With DFT-HSE06, we obtain for Na on the Sc site in scheelite-type scandium vanadate (1 out of 4) a c of 10.89 Å, an average nearest-neighbor distance at the 8-coordinate dopant site of 2.431 Å and an atomic volume change ΔΩ/Ω0 of 4.276 %. Calculations on a neutral missing Ga atom (next to 2 N) in Ga4NP2Sb (Pmm2) (32-atom cell, chemical potentials of the pure elements) with DFT-PBEsol yield a formation energy of -0.05 eV. Calculations on a neutral P interstitial in LaRh2P2 (P3_221) (calculated in a cell of 30 atoms) with DFT-r2SCAN yield a largest displacement of a host atom of 0.791 Å. Calculations on GaAl2PSb2 (Imm2) with PET-OMAD-S+D3(BJ) (machine-learned potential) yield a Debye temperature from elastic constants of 301.6 K. With DFT-HSE06, we obtain for a neutral Cd interstitial in CdGeTeO6 (P312) (calculated in a cell of 27 atoms) a calculated maximum gap around the Fermi energy of 1.830 eV and a calculated E_gap (HOMO-LUMO) of 1.598 eV. Calculations on Nb2WMo2S10 (Cm) with rVV10 yield an atomic volume of 19.0 A^3/atom. Calculations on a (010)-oriented surface of Fr4RbBr5 (Immm) (7.3 Å thick) with sX-LDA yield a calculated E_gap of 4.64 eV. With DFT-PBEsol, we obtain for a thin (110)-oriented layer of TaPt5 (~14 Å thick ({311} of the parent cubic lattice), outermost Pt replaced by Rh) an avg. NN distance rNN of 2.661 Å, a vertical distance between the top and bottom atoms of 12.65 Å and a distance from a substituted site to the nearest host atom in the film of 2.504 Å. With B3LYP, we obtain for a neutral missing O atom in CsCO3 (R-3c) (calculated in a cell of 40 atoms) a calculated maximum gap around the Fermi energy of 3.507 eV, a calculated E_gap (HOMO-LUMO) of 0.586 eV, a total magnetic moment per cell of 6 μ_B and a largest atomic spin magnetic moment of 0.250 μ_B. With DFT-r2SCAN, we obtain for a (001)-oriented surface of RhCu (I4_1/amd) (11.1 Å thick) an electronic density of states near the Fermi level (within about 0.2 eV) of 1.419 states/eV per atom. Calculations on a (11-20)-oriented surface of RbMgRhCl6 (P312) (6.2 Å thick) with DFT-HSE06 yield an E_surf of 0.29 J m-2. Calculations on a (10-10) film of Nb2CoAl3 (about 13 Å thick (on the ordered crystal's own axes)) with DFT-PBEsol yield a lattice parameter a of 5.114 Å, a unit-cell edge length b of 7.687 Å, an avg. NN distance rNN of 2.546 Å and a vertical distance between the top and bottom atoms of 11.95 Å. With DFT-r2SCAN, we obtain for a (100)-oriented surface of Pb5Se2Te3 (I4/mmm) (4.5 Å thick) an electron affinity of 3.38 eV. With DFT-r2SCAN, we obtain for a neutral missing Pt atom in SrPtO3 (Cmcm) (calculated in a cell of 30 atoms) a largest atomic spin magnetic moment of 0.392 μ_B. Calculations on a neutral missing La atom (16-fold site) in La5Ru3Ga2 (I2_13) (calculated in a cell of 40 atoms) with r²SCAN+SOC yield a calculated E_gap (HOMO-LUMO) of 0.000 eV. With DFT-r2SCAN, we obtain for Mn3Co2IrSi6 (C2/m) a B0 of 256 GPa. With DFT-HSE06, we obtain for Cu on the Au site in Mg2Y3Au2AgIn (Cm) (1 out of 6) an energy of substitution of 1.44 eV. With DFT-HSE06, we obtain for a (110)-oriented surface of MoPAs (C2/m) (11.8 Å thick) a calculated E_gap of 0.00 eV. With DFT-HSE06, we obtain for a neutral H interstitial in Cs2AgCl3 (Pnma) (calculated in a cell of 48 atoms) a calculated maximum gap around the Fermi energy of 1.763 eV, a calculated E_gap (HOMO-LUMO) of 1.763 eV, a total magnetic moment per cell of 1 μ_B and a largest atomic spin magnetic moment of 0.264 μ_B. Calculations on Br on the Se site in Cd2ZnSeTe2 (Cm) (1 out of 6) with DFT (LDA) (remark: doubtful: it includes the strain energy of another functional's geometry) yield an energy of substitution of 0.65 eV. Calculations on a (100)-oriented surface of double perovskite strontium cobalt tungstate (I4/m) (8.3 Å thick) with DFT-PBEsol (remark: not the ground state) yield an electronic density of states near the Fermi level (within about 0.2 eV) of 0.283 states/eV per atom, a spin polarization near the Fermi level of -98.82 % and a largest atomic spin magnetic moment of 2.416 μ_B. With DFT (LDA), we obtain for a (11-20)-oriented surface of InGa3AsSb3 (R3m) (4.3 Å thick) (remark: doubtful: it includes the strain energy of another functional's geometry) an E_surf of 0.51 J m-2. Calculations on Bi2In2STe5 (P2/m) with rev-vdW-DF2 yield a calculated E_gap of 0.00 eV. With DFT (LDA), we obtain for Yb2Ni4AsP3 (Amm2) an electronic density of states near the Fermi level (within about 0.4 eV) of 0.523 states/eV per atom. Calculations on a (010)-oriented surface of Pb4SSeTe2 (Cm) (4.4 Å thick) with sX-LDA yield a valence band maximum below the vacuum level of 5.03 eV. Calculations on the (110) surface of PtAg5 (P4/mmm) (8.0 Å film) with DFT-r2SCAN yield an electronic density of states near the Fermi level (within about 0.2 eV) of 0.343 states/eV per atom. With PBEsol+DMFT, we obtain for Mn2CoAl (F-43m) a largest long-lived d-shell local moment in the paramagnetic state of 3.163 μ_B and a max. instantaneous d moment of 3.418 μ_B. With DFT-PBEsol, we obtain for LaCoGeN (P4/nmm) (remark: without LO-TO splitting) a top zone-centre optical mode of 597 cm-1. With DFT-PBEsol, we obtain for Se on the As site in InB2P2As (P3m1) (1 out of 4) an energy of substitution of 1.07 eV. With DFT-HSE06, we obtain for Li substituting for Cu (site 2 of 2) in PtCu3 (I4/mmm) (1 in 24) an energy of substitution of -0.54 eV. With WC, we obtain for a (100)-oriented surface of SrScSn (P4/nmm) (7.2 Å thick) a WF of 3.15 eV. Calculations on Fe2Ir3Zn (P4/mmm) with DFT-PBEsol yield an atomic volume of 12.8 A^3/atom.